First-principles data

With r2SCAN+rVV10, we obtain for monoclinic Sn$_3$Te$_3$Se in P2$_1$/m a Sn 5s projected DOS at the Fermi level (states/eV per Sn atom) of 0.20, a Sn 5p projected DOS at the Fermi level (states/eV per Sn atom) of 0.12, a Te 5s projected DOS at the Fermi level (states/eV per Te atom) of 0.009, a Te 5p projected DOS at the Fermi level (states/eV per Te atom) of 0.47 and a Se 4p projected DOS at the Fermi level (states/eV per Se atom) of 0.21.
With r²SCAN, we obtain for orthorhombic Ba$_2$Zn$_3$Al$_5$ in Ibam an Im ε$_{inter}$ at ħω = 3 eV of 16 and an Im ε$_{inter}$ at ħω = 5 eV of 4.9.
With r²SCAN, we obtain for cubic TiMnNiGa in F-43m a d$_{NN}$(Mn–Ga) of 2.58 Å, a d$_{NN}$(Ti–Mn) of 2.58 Å and a d$_{NN}$(Ti–Ni) of 2.58 Å.
Calculations on tetragonal FePd$_6$In in P4/mmm with r²SCAN yield an avg. Bader vol. (Fe) of 10.8 Å^3, an avg. Bader vol. (Pd) of 16.0 Å^3 and an avg. Bader vol. (In) of 14.6 Å^3.
With r²SCAN, we obtain for tetragonal TiVCrMn in P4mm an average volume per atom of 13.9 A^3/atom.
With r²SCAN, we obtain for orthorhombic Gd$_2$InSbO$_7$ in Imma a mean net atomic charge of Gd from Bader analysis of 2.20 e, a mean net atomic charge of In from Bader analysis of 1.99 e, a mean net atomic charge of Sb from Bader analysis of 3.07 e and a mean net atomic charge of O from Bader analysis of -1.35 e.
Calculations on hexagonal Ti$_6$CoTe$_2$ in P-62m with r²SCAN yield a n(Te 5p) per atom summed over filled states of 4.3 and an occupied Te 5p band centre relative to E$_F$ of -5.30 eV.
With r²SCAN, we obtain for tetragonal CaMnPH in P4/nmm an average volume per atom of 15.8 A^3/atom.
With r²SCAN, we obtain for monoclinic ScMgAu$_6$ in C2/m a zz component of the Sc electric-field-gradient tensor in its principal axis system of -0.62 ×10²¹ V/m², a quadrupole asymmetry parameter for scandium of 0.83, a magnitude of the Sc quadrupole coupling constant of 3.32 MHz, a highest pure quadrupole resonance frequency of scandium of 0.659 MHz, a zz component of the Mg electric-field-gradient tensor in its principal axis system of 0.25 ×10²¹ V/m² and a quadrupole asymmetry parameter for magnesium of 0.80.
Calculations on orthorhombic Na$_2$Ba$_4$Ru$_2$O$_{11}$ in Amm2 with r²SCAN yield a d$_{NN}$(Ru–O) of 1.78 Å, a d$_{NN}$(Na–O) of 2.19 Å and a d$_{NN}$(Ba–O) of 2.69 Å.
Calculations on orthorhombic BaMg$_5$Cu$_2$ in Immm with r²SCAN yield a Fermi-level density of states of 0.68 per eV per atom.
With r²SCAN, we obtain for hexagonal Sc$_4$SnC$_2$Bi in P-6m2 a mean net atomic charge of Sc from Bader analysis of 1.64 e, a mean net atomic charge of Sn from Bader analysis of -1.09 e, a mean net atomic charge of C from Bader analysis of -2.27 e and a mean net atomic charge of Bi from Bader analysis of -0.91 e.
With HSE, we obtain for tetragonal Sr$_8$InBi$_5$ in I-4 a computed spin-resolved band gap (one channel) of 0.72 eV.
Calculations on CuTa2O6 in Immm with r²SCAN yield an E$_{form}$ of -2.56 eV/atom.
With r²SCAN, we obtain for K2UTiS6 in Cm an E$_{form}$ of -1.44 eV/atom.
Calculations on triclinic C$_4$H$_6$Cl$_2$N$_2$OV in P-1 with r2SCAN+rVV10 shifted to the HSE06 gap yield a threshold energy for direct absorption of 1 per micrometer of 4.13 eV, a computed absorption onset relative to the band gap of 0.03 eV, a threshold energy for direct absorption of 10 per micrometer of 5.80 eV, an absorption coefficient at 589 nm from direct transitions of 0.00 per μm and an ideal solar cell efficiency η (thickness L = 0.5 μm, direct absorption) of 0.0 %.